Computed values

Formula  Symmetry  System  Functional  Specific surface energy [J/m^2]
YbAu2Si2(100)  No. 139  6.4 Å thick film  DFT (r2SCAN)  1.14
V9Mo(100)  No. 12  12.2 Å thick film  DFT (PBEsol)  3.17